Simulation summary

Within ωB97M-V without VV10//ωB97X-D3(BJ), gaseous CNMe (name: methyl isocyanide) is found to have a dipole moment of 3.84 D and a mean static electronic polarizability of 4.63 Å³. the aqueous oxidation of the Si-Si bond of SiH(OSiH3)2-SiH3 (a cluster model of silicon's native oxide) by HO2⁻ (3 additional explicit water molecules, 1 M etchant, stepwise oxidation) was studied in r2SCAN-D4/SMD//B3LYP-D4 (remark: this method missed its lab check), where its Gibbs energy barrier at 25 °C (largest rise from the reactants or any minimum reached first) equals 27.5 kJ/mol and its log10 of the Eyring rate per bond in s⁻¹ (25 °C, 1 mol/L of etchant) equals 8.0.